Calculated properties

Formula & Space group & Case & Theory & Remark & Result \\
\hline
pair of neutral V and Lu atoms in vacuum & - & lowest-energy electronic solution found, vs. two non-interacting atoms & scalar-relativistic r²SCAN & not checked against measurements; r2SCAN's free V atom has a configuration that isn't the lowest in CCSD(T) & interaction energy (1 Å apart) 122.2 eV; interaction energy (1.1 Å apart) 74.78 eV; interaction energy (1.2 Å apart) 46.27 eV; interaction energy (1.3 Å apart) 28.20 eV; interaction energy (1.4 Å apart) 16.74 eV; interaction energy (1.5 Å apart) 9.658 eV \\
second transition state in the aqueous cleavage of the Ge-O bond of GeF3-OSiH3 (a cluster model of SiGe's oxide) by F⁻ & - & 3 further explicit waters, etchant at 1 mol/L, associative path; at this point: Ge-F forms and 3 H transfers & ωB97M-V/SMD//B3LYP-D4 & - & Ge-O Wiberg bond order (bond to the leaving group) 0.67; intrinsic atomic orbital charge on the central Ge 1.83 e; intrinsic atomic orbital charge on the leaving O -1.00 e; Ge-F Wiberg bond order (forming bond) 0.10 \\
hexagonal aluminium nitride & #186 & (10$\bar{1}$0) inversion domain boundary with the IDB* structure, normal strain of +3% across the plane (positive = tensile), σ$_{⊥}$ held at the resulting value and its work included & LDA on r²SCAN geometries & not checked against measurements & fault energy 223 mJ/m² \\
wz-AlN:Zn,Zr with 8.33% Zn and 8.33% Zr as percentages of all cation sites & - & (0001) film, +2% biaxial strain, one Al$_{40}$Zn$_{4}$Zr$_{4}$N$_{48}$ SQS, single-domain & r²SCAN+rVV10 & this method missed its lab check & piezoelectric constant d33,f of a clamped film (along its normal) 8.31 pm/V \\